Computed values

Crystal & Symmetry & Case & Theory & Remark & Result & measured \\
\hline
ordered AlP$_{0.5}$Sb$_{0.5}$ & No. 31 & fixed Ga$_{2}$PSb cell & B1WC & - & theoretical minimum direct energy gap 1.281 eV & - \\
TaLa$_{2}$LiS$_{4}$O$_{2}$ & No. 1 & - & DD-r2SCANH & - & theoretical band gap E$_{g}$ 2.86 eV & - \\
SnGaAg$_{2}$Sr & No. 107 & fixed SrAg$_{2}$GaGe cell & GGA-PBEsol & - & near-Fermi-level density of states (DOS, window half-width ≈ 0.2 eV) 0.395 states/eV per atom; Drude ħω_p (rms average over x, y and z) 5.752 eV; ħω_p,ab 5.173 eV; bare c-axis plasma frequency ω$_{p}$,c 6.762 eV; ρ × λ (directional average) 13.19 10⁻¹⁶ Ω m²; bulk resistivity × MFP, basal plane 15.12 10⁻¹⁶ Ω m² & - \\
Ru2Pt & I4/mmm & - & r2SCAN-L & doubtful: it includes the strain energy of another functional's geometry & enthalpy of formation 0.00 eV/atom & - \\
LaSbO4 & C2/c & - & GGA-PBEsol & - & enthalpy of formation -2.38 eV/atom & - \\
L12 Ir$_{3}$Ti & No. 221 & (111) plane strained biaxially by +2% & r²SCAN & - & a-axis lattice constant 3.891 angstrom; crystallographic density D$_{x}$ 17.62 g/cm³; mean nearest-neighbor separation 2.724 angstrom; min. Ir–1NN distance 2.724 angstrom; d$_{max}$ from Ir to its first coordination shell 2.777 angstrom; strain component in the direction normal to (111) -0.936 % & unstrained Ir3Ti (AuCu3 type, Pm-3m): a = 3.85 Å \\
PtHfSSe$_{3}$ & No. 156 & (0001) plane strained biaxially by +3% & rVV10 & - & lowest ω$_{opt}$(Γ) (< 0 if imaginary) 24.24 cm-1 & - \\
delta-Al$_{3}$Pd$_{2}$ & No. 164 & under an applied pressure of 4.5 GPa & r2SCAN+SOC & - & average volume per atom 15.4 Å3/atom & - \\